formula; space group; functional; G [GPa]; Young's modulus [GPa]
NiTm₂As₂; P6₃/mmc; GGA-PBE; 48; 125